Simulation summary

G0W0@r2SCAN predicts that rhombohedral AgSbTe<sub>2</sub> has a hot-electron lifetime at 2 eV (G0W0) of 9.5 fs, an inelastic mean free path (IMFP) of 2 eV electrons from G₀W₀ of 8.0 nm, an inelastic mean free path (IMFP) of 5 eV electrons from G₀W₀ of 2.0 nm, a G0W0 quasiparticle lifetime of holes 2 eV below the Fermi level of 11.5 fs and an inelastic mean free path (IMFP) of 2 eV holes from G₀W₀ of 9.2 nm.

r2SCANh predicts that Zn<sub>2</sub>Sn<sub>2</sub>AsP<sub>3</sub> in C2, no. 5 has a formation energy of -0.28 eV atom⁻¹.